Simulation summary

DFT (r2SCAN) predicts that rhombohedral Ga₂InB₂Sb₅ [R3m] (pressure: 1.5 GPa) (remark: without LO-TO splitting) has a maximum zone-center phonon frequency (no LO-TO splitting) of 561 cm^-1. DFT (r2SCAN) gives orthorhombic Ni₂Sc₂Ge [Immm] (under biaxial strain of +3% in the (010) plane) (remark: without LO-TO splitting) a maximum zone-center phonon frequency (no LO-TO splitting) of 268 cm^-1.